Simulation summary

[B3LYP-D4/C-PCM] third transition state in the aqueous cleavage of the Ge-Cl bond of Ge(OH)3-Cl by H3PO4, 3 further explicit waters, etchant at 1 mol/L, associative path; at this point: Ge-Cl breaks and H transfer: Ge-Cl bond distance (bond to the leaving group) = 2.496 angstrom, imaginary frequency (absolute value) = 434 cm⁻¹
[B3LYP-D4/C-PCM] the intermediate in the aqueous cleavage of the Ge-Cl bond of Ge(OH)3-Cl by HF with H3O⁺, 3 further explicit waters, etchant at 1 mol/L, its parts already together, associative path; at this point: adduct: Ge-Cl bond distance (bond to the leaving group) = 2.358 angstrom, Ge–F distance to the incoming group = 1.843 angstrom, ∠(new ligand–central atom–leaving group) = 179 degrees
[B3LYP-D4/C-PCM] second intermediate in the aqueous cleavage of the Ge-Cl bond of Ge(OH)3-Cl by water, 3 further explicit waters, in pure water, associative path; at this point: adduct: Ge-Cl bond distance (bond to the leaving group) = 2.500 angstrom
[ωB97X-D3(BJ)] gaseous GeCl, name: chlorogermylidyne radical: d(Ge–Cl) = 2.168 angstrom
[ωB97X-D3(BJ)] gaseous GeCl2⁺, doublet, cation of: germanium dichloride: Ge(center)–Cl(ligand) distance = 2.066 angstrom, angle Cl-Ge-Cl = 120 degrees
[B3LYP-D4/C-PCM] second transition state in the aqueous cleavage of the Ge-Cl bond of Ge(OH)3-Cl by HF2⁻, 3 further explicit waters, etchant at 1 mol/L, associative path; at this point: Ge-Cl breaks: Ge-Cl bond distance (bond to the leaving group) = 2.955 angstrom, imaginary frequency (absolute value) = 53 cm⁻¹
[B3LYP-D4/C-PCM] intermediate in the aqueous cleavage of the Ge-Cl bond of Ge(OH)3-Cl by H2O2 (keeping its O-O bond), 3 further explicit waters, etchant at 1 mol/L, associative path; at this point: adduct: Ge-Cl bond distance (bond to the leaving group) = 2.397 angstrom
[ωB97X-D3(BJ)] gaseous GeCl⁺, singlet, cation of: chlorogermylidyne radical: d(Ge–Cl) = 2.052 angstrom